Calculated properties

a-InGaZnO4 with OH coverage of 6.9 nm⁻², C atom (in C5HF6O2; bonded to 3 F and C; one of 2 alike) of reacted hexafluoroacetylacetone (enol) (split into C5HF6O2 (on Ga) and H (on O)), adsorbed at an areal density of 0.86/nm²
functional: r2SCAN+rVV10
remark: one small patch, and a learned potential made the glass; the surface is metastable, as it has a lower form; other products may be lower
shortest C–F bond: 1.34 Å
largest bonded C–F distance: 1.35 Å
C–C bond length: 1.53 Å
perpendicular height above the outermost heavy atom of the adsorbate-free substrate: 2.7 Å

splitting of surface-bound BO into adsorbed boron and oxygen atoms on Al/Ir-terminated IrAl(110)
functional: r2SCAN+rVV10//rev-vdW-DF2
remark: not checked against measurements
reaction energy relative to isolated adsorbed species, without coadsorbate interactions: 0.89 eV

bare Co(0001) surface, S atom (in CH3O2S; bonded to 2 O and C, and to Co of the surface) of reacted MeSO3H (split into CH3O2S (on Co) and OH (on Co)), adsorbed at an areal density of 1.19/nm²
functional: r2SCAN on r2SCAN+rVV10 geometries
remark: other products may be lower
Bader atomic charge q(S) in the electronic ground state: 1.81 e
q_Bader(S) with the core hole (hole charge included): 1.15 e
number of electrons gained by the adsorbate on core-hole formation from Bader analysis, which overestimates the charge transfer: 0.73

gas-phase reaction Ru(C2H5)Cp(CO)2 + SiH(NH2)3 → RuH(C2H5)(CO)2 + Si(NH2)3(cyclo[CHCHCHCHCH]), second reactant: a molecular model of a hydride on nitride; surface modeled: silicon nitride
functional: r2SCAN-D4//ωB97X-D3(BJ)
remark: not checked against measurements; the saddle lies below the separated products; another of the model's groups binds in the highest saddle, which may lie too low
298 K activation enthalpy for the singlet channel measured from the separated-reactant asymptote: 138.2 kJ/mol